First-principles data

formula  space group  method  result
C7H12CuN5S3  P21/m  r2SCAN+rVV10  Bader volume averaged over Cu sites 16.7 Å3; Bader volume averaged over C sites 8.0 Å3; Bader volume averaged over N sites 14.5 Å3; Bader volume averaged over H sites 4.9 Å3; Bader volume averaged over S sites 28.1 Å3
Ca2Rh2AsP  Pmc21  r2SCAN  Bader volume averaged over Ca sites 13.5 Å3; Bader volume averaged over Rh sites 23.7 Å3; Bader volume averaged over As sites 25.4 Å3; Bader volume averaged over P sites 20.4 Å3
C12H15ClN2O2S  P-1  r2SCAN+rVV10  Bader volume averaged over C sites 8.9 Å3; Bader volume averaged over H sites 5.7 Å3; Bader volume averaged over O sites 17.1 Å3; Bader volume averaged over N sites 14.1 Å3; Bader volume averaged over S sites 24.5 Å3; Bader volume averaged over Cl sites 29.4 Å3
Sc4GaN2S  P-6m2  r2SCAN  Bader volume averaged over Sc sites 10.2 Å3; Bader volume averaged over Ga sites 28.1 Å3; Bader volume averaged over N sites 15.1 Å3; Bader volume averaged over S sites 21.8 Å3
nickel palladium antimonide (Ni2PdSb)  Pmmn  r2SCAN  Bader volume averaged over Ni sites 11.3 Å3; Bader volume averaged over Pd sites 15.5 Å3; Bader volume averaged over Sb sites 17.1 Å3
lithium niobium oxide (LiNb7O12)  P21/c  r2SCAN  Bader volume averaged over Li sites 3.6 Å3; Bader volume averaged over Nb sites 11.3 Å3; Bader volume averaged over O sites 13.8 Å3
iron ruthenium silicide (Fe2RuSi)  Pmmm  r2SCAN  Bader volume averaged over Fe sites 10.6 Å3; Bader volume averaged over Ru sites 15.8 Å3; Bader volume averaged over Si sites 11.4 Å3
NaSb(SO4)2  C2/m  r2SCAN  Bader volume averaged over Na sites 8.8 Å3; Bader volume averaged over Sb sites 15.9 Å3; Bader volume averaged over S sites 3.7 Å3; Bader volume averaged over O sites 16.5 Å3